Computed values

When In2Cu9La3 [No. 71] is calculated with r²SCAN, the unscreened plasma energy of free electrons is 3.44 eV, the least unscreened plasma energy over polarisations is 3.20 eV, the lowest plasmon is 12.33 eV, the plasmonic quality −ε1/ε2 at 633 nm is 0.48, the sunlight absorbed by an opaque piece is 36 % and the daylight through a 10 nm film is 28 %.
We ran r²SCAN on AgNb2O6 [P21/c] and found that its magnetic moment is 0.00 μB per atom.
We ran r²SCAN on ZnRhHfSc [No. 99] and found that its volume is 17.6 Å³ per atom.
We ran r²SCAN on Cr4Y2Ge3C3 [No. 15] and found that its formation energy is -0.32 eV per atom.